DFT results

## In3AlAs4 (P-43m), Au at the In position, atomically ordered alloy
r2SCAN+rVV10 results
remark: the spin is unsure
unpaired electrons (charge 0): 0.0
unpaired electrons (charge -1): 1
unpaired electrons (charge -2): 0.0
local moment on the Au atom (charge -1, in its PAW sphere): 0.17 μB

## HfZrO4 (HZO) (P21), Pd at the Hf position, atomically ordered alloy
r2SCAN results
remark: the spin is unsure
unpaired electrons (charge +1): 1
unpaired electrons (charge 0): 0.0
unpaired electrons (charge -1): 1
unpaired electrons (charge -3): 1
unpaired electrons (charge -4): 0.0
local moment on the Pd atom (charge +1, in its PAW sphere): 0.12 μB